{"formula": "Y8As3PTe3", "sg": "R-3m", "xc": "r²SCAN+rVV10", "Bader partial charge averaged over Y sites [e]": 1.62, "Bader partial charge averaged over As sites [e]": -2.09, "Bader partial charge averaged over P sites [e]": -2.07, "Bader partial charge averaged over Te sites [e]": -1.54}
{"formula": "Hf2Nb2Pd", "sg": "I4/mmm", "xc": "DFT-r2SCAN", "imaginary part of the dielectric constant due to interband transitions at 3 eV": 15, "imaginary part of the dielectric constant due to interband transitions at 5 eV": 13}
{"formula": "LaNiCu2", "sg": "P-1", "xc": "DFT-r2SCAN", "imaginary part of the dielectric constant due to interband transitions at 0.5 eV": 73, "imaginary part of the dielectric constant due to interband transitions at 0.75 eV": 44, "imaginary part of the dielectric constant due to interband transitions at 1 eV": 35, "imaginary part of the dielectric constant due to interband transitions at 1.25 eV": 26, "imaginary part of the dielectric constant due to interband transitions at 1.5 eV": 20, "imaginary part of the dielectric constant due to interband transitions at 2 eV": 20}
{"formula": "FeSeBr7", "sg": "Pc", "xc": "r²SCAN+U+rVV10", "b-axis hole effective mass [m_e]": 7.6, "hole effective mass at 20° from the a* axis [m_e]": 8.8, "hole effective mass at 20 degrees from the crystallographic c direction [m_e]": 14}
{"formula": "FePt2Cu", "sg": "P4/mmm", "xc": "DFT-r2SCAN", "imaginary part of the dielectric constant due to interband transitions at 0.5 eV": 22, "imaginary part of the dielectric constant due to interband transitions at 0.75 eV": 34, "imaginary part of the dielectric constant due to interband transitions at 1 eV": 30, "imaginary part of the dielectric constant due to interband transitions at 1.25 eV": 29, "imaginary part of the dielectric constant due to interband transitions at 1.5 eV": 35, "imaginary part of the dielectric constant due to interband transitions at 2 eV": 26}
{"formula": "Rb2CuInCl6", "sg": "Fm-3m", "xc": "r²SCAN+rVV10", "volume [A^3/atom]": 25.2}
{"formula": "TlLaP2Se6", "sg": "P21/c", "xc": "r²SCAN+rVV10", "mh at 9° to [100] [m_e]": 1.0, "b-axis hole effective mass [m_e]": 2.6, "hole effective mass mh* at 9° from the (001) normal [m_e]": 3.1}
{"formula": "WO3", "sg": "P63/mcm", "xc": "DFT-r2SCAN", "shear modulus [GPa]": 76.9, "Young's modulus of elasticity [GPa]": 196, "Poisson's ratio (μ)": 0.27, "mass density [g cm⁻³]": 6.40, "B [GPa]": 140, "universal elastic anisotropy (AU)": 1.2, "measured": "WO3 (P21/c): density = 7.16 g/cm³, bulk modulus = 27 GPa"}
{"formula": "Mg3HfPd4", "sg": "I4/mmm", "xc": "DFT-r2SCAN", "11 component of the elastic stiffness tensor in Voigt notation [GPa]": 181, "12 component of the elastic stiffness tensor in Voigt notation [GPa]": 64.7, "13 component of the elastic stiffness tensor in Voigt notation [GPa]": 103, "33 component of the elastic stiffness tensor in Voigt notation [GPa]": 128, "44 component of the elastic stiffness tensor in Voigt notation [GPa]": 52.6, "66 component of the elastic stiffness tensor in Voigt notation [GPa]": 20.5}
{"formula": "α-Sr2CrO4", "xc": "DFT-r2SCAN", "AFM–PM transition temperature TN [K]": 82, "mean-field ordering temperature [K]": 203, "Curie–Weiss θ [K]": -221, "spin-wave bandwidth [meV]": 55, "spin-wave velocity vsw (maximum) [km/s]": 22, "measured": "Néel temperature = 117 K (K2NiF4 type, powder, muon spin rotation)"}
{"formula": "Sr2HfNbO6", "sg": "Fm-3m", "xc": "DFT-r2SCAN", "magnetic moment at the Nb site [μ_B]": 0.11}
{"formula": "Ba6SbI5", "sg": "C2/m", "xc": "r²SCAN+rVV10", "number of electrons in occupied 5p states per I atom": 5.7, "EF-referenced center of mass of the occupied I 5p partial DOS [eV]": -5.67}
{"formula": "Rb2AgPS4", "sg": "P-1", "xc": "r²SCAN+rVV10", "EFG Vzz (Ag) [×10²¹ V/m²]": 11.5, "ηQ(Ag)": 0.35, "EFG Vzz (P) [×10²¹ V/m²]": -1.12, "ηQ(P)": 0.61}
{"formula": "CsYBeSe3", "sg": "Cmcm", "xc": "r²SCAN+rVV10", "me* [m_e]": 0.60}
{"formula": "Ge4Te3Se", "sg": "R3m", "xc": "DFT-HSE06", "theoretical energy gap [eV]": 0.48}
{"formula": "MnCo2Sn3", "sg": "Cmmm", "xc": "DFT-r2SCAN", "number of electrons in occupied 3d states per Mn atom": 5.8, "EF-referenced center of mass of the occupied Mn 3d partial DOS [eV]": -2.71, "number of electrons in occupied 3d states per Co atom": 8.0, "EF-referenced center of mass of the occupied Co 3d partial DOS [eV]": -1.98, "number of electrons in occupied 5s states per Sn atom": 1.5, "EF-referenced center of mass of the occupied Sn 5s partial DOS [eV]": -7.95}
{"formula": "Mn2VI6", "sg": "C2/m", "xc": "r²SCAN+U+rVV10", "volume [A^3/atom]": 33.6}
{"formula": "Ru(HF2)F3", "sg": "C2/c", "case": "99Ru Mössbauer spectrum", "xc": "r²SCAN+rVV10", "Ru isomer shift relative to Ru metal [mm/s]": -0.39, "Mössbauer quadrupole coupling of ruthenium [mm/s]": 0.25, "EFG Vzz (Ru) [×10²¹ V/m²]": 3.21, "ηQ(Ru)": 0.91}
{"formula": "YMnBr", "sg": "P-3m1", "xc": "r²SCAN+rVV10", "theoretical energy gap [eV]": 0.00}
{"formula": "C5H9NO", "sg": "P21/c", "xc": "DFT-HSE06", "theoretical minimum direct energy gap [eV]": 6.17, "theoretical Eg^SOC [eV]": 6.03}
{"formula": "La17Al4Ge9N33", "sg": "F-43m", "xc": "DFT-r2SCAN", "conduction-band density-of-states effective mass [m_e]": 1.6, "effective density of states for electrons at T = 300 K [per cm³]": 5.2e+19, "splitting between the lowest and second-lowest conduction bands [eV]": 0.00, "effective hole mass [m_e]": 1.7, "valence-band density-of-states effective mass [m_e]": 1.7, "effective density of states for holes at T = 300 K [per cm³]": 5.5e+19}
{"formula": "Au4SnSb", "sg": "P1", "xc": "DFT-r2SCAN", "shear modulus [GPa]": 12.8, "Young's modulus of elasticity [GPa]": 36.6, "Poisson's ratio (μ)": 0.43, "mass density [g cm⁻³]": 12.7, "B [GPa]": 91.1, "universal elastic anisotropy (AU)": 1.2}
{"formula": "Rb2NaInSb2", "sg": "Ibam", "xc": "r²SCAN+rVV10", "me* [m_e]": 1.10}
{"formula": "LaPd6Pt6", "sg": "Immm", "xc": "DFT-r2SCAN", "volume [A^3/atom]": 16.8}